First-principles data

low-density amorphous InGaZnO4 (5.53 g/cm³), O atom (neighbours Ga at 1.81 Å (which has 5 O), Zn at 1.92 Å (4 O), Zn at 1.93 Å (4 O); 3.36 Å from the defect) at an O vacancy (charge 0; the missing O was bonded to 2 In and 1 Ga; nearest metals Ga at 1.2 Å, In at 1.8 Å, In at 2.6 Å, Ga at 3.3 Å and Zn at 3.6 Å); r²SCAN with half a core hole (remark: such values missed their lab check; a learned potential made the glass); O K-edge absorption onset shift relative to the same atom without the defect 0.07 eV; defect-induced shift of the same atom's O K-edge absorption centroid 0.10 eV
β-phase Si3N4(0001) with surface densities of 6.0 nm⁻² for fluorine and 6.0 nm⁻² for NH, reaction Si* + F* + Htfac(g) → Si(tfac)* + HF(g) (tfac = trifluoroacetylacetonate) at a top Si atom (originally bonded to 3 N and 1 F), 1.50 nm² cell; r²SCAN+rVV10 (remark: not checked against measurements); ligand uptake energy (negative = exothermic) 0.57 eV
gallium dangling bond back-bonded to three N atoms with an Cl atom added, near the interface of SiO2 on the polar faces of GaN, 0.6 Å into the GaN from interface 1, the Ga face, (0001), of GaN against SiO2; TASK (remark: one site in one model; one charge is only metastable; a lower structure may be missing; the passivant also bonds to other atoms; the passivant doesn't stay bonded at the defect; the defect moves or rebonds away from this site; the same calculation in HSE06 missed its lab check); ε(+2/0) − E_VBM, GaN -0.81 eV; ε(+1/0) − E_VBM, GaN -0.74 eV
P on Ta's site in amorphous Ta4N, mean over sites; RPBE on r²SCAN geometries (remark: not checked against measurements; a learned potential made the glass); site-substitution energy against elemental bulk P and Ta -0.86 eV
subsurface N_i beneath Ni/Si-terminated NiSi(010), axes b < a < c, the most weakly bound atom of an adsorbed layer of 10.4 N atoms/nm² (6 per cell), with the others left on the surface, most stable site 2.15 to 4.3 Å deep; RPBE on rescaled rev-vdW-DF2 geometries (remark: the same calculation in rev-vdW-DF2 missed its lab check on pure metals); relative energy vs. surface N 1.65 eV
W (tungsten) (Pm-3n), palladium impurity atoms dissolved; r²SCAN (remark: this method missed its lab check on differences between solutes); activation energy for vacancy-mediated diffusion at equilibrium, referenced to the most stable site 6.76 eV
gaseous Ni(CO)2(NCMe), name: (acetonitrile)dicarbonylnickel; B2GP-PLYP-D3(BJ)//ωB97X-D3(BJ) (remark: not checked against measurements; the ion may have a lower form); adiabatic electron affinity 0.16 eV
surface-fluorinated α-Al2O3(0001), 15.3 F nm⁻², ligand transfer F* + SiCl4 → Cl* + SiFCl3, which hands Cl to a top Al atom (originally bonded to 3 O and 3 F; already with 2 Cl in place of as many F), 1.37 nm² cell; HSE06-D3(BJ)//r²SCAN+rVV10 (remark: not checked against measurements; a surface atom is also pulled from its site; the product has a lower form); E_rxn, isolated reactants to isolated products 2.05 eV; E_des of the gaseous product 0.80 eV
diamond cubic silicon (Fd-3m), Ge_{Si}–Te_{Si} complex, charge +1, spin 1/2, about C3v symmetry, nucleus: Si with 4 Si at 2.35 to 2.36 Å, 8.17 Å from the atom with the most spin, mean of 6 alike; HSE06 (remark: probably depends on the cell's size; sensitive to the k-mesh); net spin within the atom's Voronoi cell 0.005 electrons; spin-up minus spin-down s occupation in the atom's PAW sphere 0.002 electrons; N_p↑ − N_p↓ in the atom's PAW sphere 0.001 electrons
BN (boron nitride) (F-43m), Cr_{i}, neutral, 1e20 defects/cm³, 300 K, relaxation-time approximation; r²SCAN + T-matrix and Boltzmann transport (remark: this method missed its lab check; may not be converged in the phonon mesh; rough, as an atom is too loosely held to be harmonic); upper cutoff frequency for 50% of the cumulative phonon thermal conductivity 13 THz; phonon mean free path ℓ at which the normalised accumulated κ is 50% 33 nm
SiO2 on (001)-oriented Si0.75Ge0.25 strained to match the silicon lattice, Ge atom (bonded to 3 Si at 2.40 to 2.55 Å; 2.0 Å from the defect's centre; 7.3 Å into the Si0.75Ge0.25 from the interface) at a Ge vacancy (charge 0; 6.3 Å into the Si0.75Ge0.25 from the interface) in a stack; HSE06 ΔSCF (remark: atoms' shifts narrowly missed their lab check; one small model of the interface; the alloy is an ordered stand-in; not converged with the cell's size); XPS binding-energy shift of Ge 2p from the same atom's defect-free value -0.18 eV
a-SiO2 with OH coverage of 4.1 nm⁻², Si atom (in a molecule with no bond to the surface; bonded to 2 C and 2 Cl) of intact adsorbed SiMe2Cl2, coverage 0.69 per nm²; r²SCAN on r²SCAN+rVV10 geometries (remark: one small patch, and a learned potential made the glass; the surface is metastable, as it has a lower form); ground-state q_Bader(Si) 2.80 e; Bader atomic charge q(Si) in the core-hole final state, hole charge counted 1.96 e; adsorbate Bader electron gain in the core-hole state (overstates charge transfer) 0.06